formula & space group & system & measured & theory & remark & result \\
\hline
Sc2HfN2 & R-3m & - & - & rVV10 & - & DOS within ~0.2 eV of EF 0.568 states/eV per atom; Voigt–Reuss–Hill shear modulus 48.99 GPa; Young's modulus (Voigt–Reuss–Hill average) 131.6 GPa; elastic tensor component C11 314.4 GPa; elastic tensor component C12 75.42 GPa; elastic tensor component C13 55.31 GPa \\
Pt₅In & P6̄2m & - & - & GGA-PBEsol & - & DOS within ~0.2 eV of EF 1.085 states/eV per atom \\
HfTiMoPd & P4mm & - & - & rSCAN & - & DOS within ~0.2 eV of EF 0.640 states/eV per atom; average vF 3.884 10⁵ m/s \\
HfZrNbTe₆ & P3m1 & (0001)-plane biaxial strain: +1.6% & - & r2SCAN+rVV10 & - & DOS within ~0.2 eV of EF 0.431 states/eV per atom; energy relative to the unstrained structure 4.769 meV/atom; mean in-plane stress σ∥ (positive = tensile) 1.532 GPa \\
TiNbMn₄ & F4̄3m & - & - & SCAN & doubtful & DOS within ~0.2 eV of EF 0.630 states/eV per atom; spin polarization near the Fermi level 37.77 %; largest local spin magnetic moment μ_spin 1.859 μB \\
Ga5N2PAs2 & R3m & on the lattice of Al5N2PAs2 & - & HSE & - & DOS within ~0.2 eV of EF 0.052 states/eV per atom \\
InGaSb2 & R3m & - & - & TM & doubtful: the cell isn't fully relaxed & DOS within ~0.2 eV of EF 0.028 states/eV per atom \\
A15 Mo₃Ir & - & external pressure of 5 GPa & - & AM05 & - & DOS within ~0.2 eV of EF 1.071 states/eV per atom \\
Sr₆AsN & C2/m & - & - & HISS & - & DOS within ~0.2 eV of EF 0.641 states/eV per atom \\
Ni2Sn & P4/nmm & - & - & HSE & - & DOS within ~0.2 eV of EF 0.330 states/eV per atom \\
TaWSe₃Te & P3m1 & (0001)-plane biaxial strain: +1.5% & - & rSCAN & - & DOS within ~0.2 eV of EF 0.468 states/eV per atom \\
NbNi & P21/m & - & NbNi (amorphous): Young's modulus = 129 GPa & r²SCAN & - & DOS within ~0.2 eV of EF 1.037 states/eV per atom; average vF 3.177 10⁵ m/s; Voigt–Reuss–Hill shear modulus 68.89 GPa; Young's modulus (Voigt–Reuss–Hill average) 185.7 GPa; VRH Poisson's ratio 0.348; longitudinal wave speed cL in a polycrystal 5.749 km/s \\
La₃Ga₂ & I4/mmm & (001)-plane biaxial strain: -3% & - & r²SCAN & - & DOS within ~0.2 eV of EF 1.079 states/eV per atom; energy relative to the unstrained structure 6.557 meV/atom; mean in-plane stress σ∥ (positive = tensile) -0.883 GPa \\
AgCu₂Sn & Amm2 & - & - & r²SCAN & - & DOS within ~0.2 eV of EF 0.252 states/eV per atom \\
GaAg₃ & Pm3̄m & - & - & rSCAN & - & DOS within ~0.2 eV of EF 0.302 states/eV per atom \\
MgIr₂Sn₂ & P3̄m1 & - & - & vdW-DF2 & - & DOS within ~0.2 eV of EF 0.588 states/eV per atom \\